[PBEsol ΔSCF on r²SCAN+rVV10 geometries] bare (0001) surface of α-Al₂O₃, surface Al atom (bonded to 3 O, and to C of the adsorbate; 0.3 Å above the adsorbate-free surface's top heavy atom) beside intact adsorbed BMe3, coverage 0.73 per nm² (remark: its lab check passed, but had no case like this): core-level Al 2p3/2 binding-energy shift (relative to the substrate's own line) = 0.42 eV